Q: What does PET-OMat-S (machine-learned potential) give for Cr incorporated on the W sublattice in S₄TaW [P6̄m2] (1-in-4 replacement) (remark: doubtful: it includes the strain energy of another functional's geometry)?
A: The substitution energy is 0.77 eV.